Calculated properties

With r2SCAN meta-GGA, we obtain for Zr2Ru5GaSi2 (P4/mbm, No. 127) a minimum Ru–Si interatomic distance of 2.34 Å, a minimum Ru–Ga interatomic distance of 2.64 Å and a minimum Zr–Si interatomic distance of 2.72 Å. Calculations on YNi2Te3 (P21/m, No. 11) with r2SCAN meta-GGA yield a plasma frequency of 2.81 eV, an rms Fermi velocity ⟨v_F²⟩^(1/2) of 3.11 ×10⁵ m/s, a product of resistivity and mean free path of 20.9 ×10⁻¹⁶ Ω m², an ωp,min of 1.72 eV, a Drude plasma energy (maximum over directions) of 3.89 eV and a ρλ along the most favorable axis of 11.8 ×10⁻¹⁶ Ω m². Calculations on Cs3ThNp2Se6 (C2/m) with r2SCAN+rVV10 yield a local magnetic moment on Th of 0.11 Bohr magnetons and a local magnetic moment on Np of 3.78 Bohr magnetons. Calculations on D019 MoRh3 (P63/mmc, No. 194) with r2SCAN meta-GGA yield an avg. Bader charge (Mo) of 1.03 e and an avg. Bader charge (Rh) of -0.34 e. With r2SCAN+rVV10, we obtain for C10H16O (P21, No. 4) a splitting of the top two valence bands of 0.00 eV. Calculations on Ba5PbS6 (C2/m, No. 12) with r2SCAN+rVV10 yield an elastic stiffness constant C11 of 81.7 GPa, an elastic stiffness constant C12 of 27.0 GPa, an elastic stiffness constant C13 of 36.7 GPa, an elastic stiffness constant C22 of 81.5 GPa, an elastic stiffness constant C23 of 36.7 GPa and an elastic stiffness constant C33 of 72.0 GPa. With r2SCAN+rVV10, we obtain for Fr2NaAmCl6 (Fm-3m) an electron effective mass m* of 8.00 m_e. Calculations on Pt12AgGa3 (P4/mmm, No. 123) with r2SCAN meta-GGA yield a ΔEf of -0.33 eV/atom. Calculations on ordered TaW2.5Mo2.5 (C2/m, No. 12) with r2SCAN meta-GGA yield a reflectivity at 450 nm of 55 %, a reflectivity at 550 nm of 56 %, a reflectivity at 633 nm of 59 % and a reflectivity at 650 nm of 59 %. Calculations on ZrNiSi2 (Immm, No. 71) with r2SCAN meta-GGA yield a reflectivity at 450 nm of 49 %, a reflectivity at 550 nm of 50 %, a reflectivity at 633 nm of 50 % and a reflectivity at 650 nm of 50 %. Calculations on KU3O9 (Cmmm, No. 65) with HSE06 hybrid DFT yield a calculated Eg^dir of 2.80 eV. With r2SCAN meta-GGA, we obtain for Ag2CuInSe4 (I-42m) a number of electrons in occupied 4d states per Ag atom of 9.7, an occupied Ag 4d band center relative to the Fermi level of -4.28 eV, a number of electrons in occupied 3d states per Cu atom of 9.6, an occupied Cu 3d band center relative to the Fermi level of -2.01 eV, a number of electrons in occupied 5s states per In atom of 1.1 and an occupied In 5s band center relative to the Fermi level of -6.12 eV. Calculations on NbNi9Al2 (P4/mmm, No. 123) with r2SCAN meta-GGA yield an imaginary part of the dielectric constant due to interband transitions at 3 eV of 16 and an imaginary part of the dielectric constant due to interband transitions at 5 eV of 7.2. With r2SCAN meta-GGA, we obtain for Co3Rh2Pt2 (C2/m) a magnetic moment of 1.19 μB per atom. With r2SCAN meta-GGA, we obtain for SrBi2ScO6 (R3, No. 146) an electric field gradient Vzz at Sr of 6.25 ×10²¹ V/m², a (Vxx − Vyy)/Vzz at the Sr site of 0.00, a Sr quadrupolar coupling constant CQ (absolute value) of 46.1 MHz, a highest Sr NQR frequency of 7.68 MHz, an electric field gradient Vzz at Sc of 1.63 ×10²¹ V/m² and a (Vxx − Vyy)/Vzz at the Sc site of 0.00. With r2SCAN meta-GGA, we obtain for Hf3Zr3GeSb2 (P-62m) a ρλ product along the least favorable axis of 53.2 ×10⁻¹⁶ Ω m².